First-principles data

P4 Re2 Ta1 W1 (Amm2) by PET-OMat-S (machine-learned potential) -> lowest q = 0 optical phonon frequency ν$_{opt}$ (minus sign if imaginary) 77.53 cm^-1
WAs2 (P63/mmc) by DFT-PBEsol -> lowest q = 0 optical phonon frequency ν$_{opt}$ (minus sign if imaginary) 45.28 cm^-1
hcp Li, +1.8% shear, axes [11-20] and [1-100] by RPBE -> lowest q = 0 optical phonon frequency ν$_{opt}$ (minus sign if imaginary) 123.2 cm^-1
Al4 As1 P2 Sb1 (Pmm2) by DFT-PBE -> lowest q = 0 optical phonon frequency ν$_{opt}$ (minus sign if imaginary) 71.34 cm^-1
Ge1 Hf1 O4 (P-4m2) by PBE+U -> lowest q = 0 optical phonon frequency ν$_{opt}$ (minus sign if imaginary) 34.28 cm^-1
C1 In2 Mn6 N1 (P4/mmm) by PET-OMat-S (machine-learned potential) -> lowest q = 0 optical phonon frequency ν$_{opt}$ (minus sign if imaginary) 96.71 cm^-1
Mg2ZnO3 (P-3m1), +2% biaxial strain in the (0001) plane by PET-OMat-S (machine-learned potential) -> lowest q = 0 optical phonon frequency ν$_{opt}$ (minus sign if imaginary) 125.7 cm^-1
trigonal Te (P3121), +2% biaxial strain in the (0001) plane by DFT (LDA) -> lowest q = 0 optical phonon frequency ν$_{opt}$ (minus sign if imaginary) 81.37 cm^-1
Bi1 Ni1 Re1 (F-43m) by RPBE (remark: doubtful: differences from other cells or methods may come from unequal k-meshes, smearings or other settings) -> lowest q = 0 optical phonon frequency ν$_{opt}$ (minus sign if imaginary) 113.5 cm^-1
Ba1 I1 N1 Sr1 (R3m) by PET-OMAD-S (machine-learned potential) -> lowest q = 0 optical phonon frequency ν$_{opt}$ (minus sign if imaginary) 54.84 cm^-1
Ge3 Sn1 (P-3m1), (0001)-plane biaxial strain: +3% by GFN1-xTB (tight binding) -> lowest q = 0 optical phonon frequency ν$_{opt}$ (minus sign if imaginary) 32.83 cm^-1
monoclinic HfO$_{2}$ by PET-MAD-S 1.6 (machine-learned potential) -> lowest q = 0 optical phonon frequency ν$_{opt}$ (minus sign if imaginary) 102.3 cm^-1
K2 Ni1 O2 (I4/mmm), (001)-plane biaxial strain: -3% by PET-OMat-S (machine-learned potential) -> lowest q = 0 optical phonon frequency ν$_{opt}$ (minus sign if imaginary) 96.80 cm^-1
Li4Mg2PbSn (R-3m) by SevenNet-l3i5 (machine-learned potential) -> lowest q = 0 optical phonon frequency ν$_{opt}$ (minus sign if imaginary) 41.32 cm^-1
Mn1 Mo3 N4 (P2/m) by SevenNet-0 (machine-learned potential) -> lowest q = 0 optical phonon frequency ν$_{opt}$ (minus sign if imaginary) -93.38 cm^-1
Ag2 O2 Zn1 (P2$_{1}$/c) by MACE-MPA-0 (machine-learned potential) -> lowest q = 0 optical phonon frequency ν$_{opt}$ (minus sign if imaginary) 32.56 cm^-1
Rb2PdBr4 (P4/mmm) by PET-OMat-S (machine-learned potential) -> lowest q = 0 optical phonon frequency ν$_{opt}$ (minus sign if imaginary) 44.26 cm^-1
Se4 Sn1 Zr1, two-dimensional crystal, biaxial in-plane strain ε = -1.2% by DFT-PBEsol -> lowest q = 0 optical phonon frequency ν$_{opt}$ (minus sign if imaginary) 18.72 cm^-1
C14 Ge1 Sn1 (P-4m2), (001)-plane biaxial strain: +1%, cell clamped out of plane by DFT-PBE -> lowest q = 0 optical phonon frequency ν$_{opt}$ (minus sign if imaginary) 218.4 cm^-1, average high-frequency dielectric constant 7.174
Au1 Li2 P1 (P6$_{3}$/mmc) by DFT-PBEsol -> lowest q = 0 optical phonon frequency ν$_{opt}$ (minus sign if imaginary) 28.67 cm^-1
WC-type NbN (P-6m2), -0.5% biaxial strain in the (0001) plane by DFT-PBE -> lowest q = 0 optical phonon frequency ν$_{opt}$ (minus sign if imaginary) 511.6 cm^-1
Zn2SeTe (P3m1), +1.5% biaxial strain in the (11-20) plane by Stillinger-Weber (force field) -> lowest q = 0 optical phonon frequency ν$_{opt}$ (minus sign if imaginary) 75.22 cm^-1
N4 Sn3 (I-43d) by MACE-MPA-0 (machine-learned potential) -> lowest q = 0 optical phonon frequency ν$_{opt}$ (minus sign if imaginary) 77.81 cm^-1
Ag2 Co1 Ru1 (Fm-3m) by SevenNet-l3i5 (machine-learned potential) -> lowest q = 0 optical phonon frequency ν$_{opt}$ (minus sign if imaginary) 55.16 cm^-1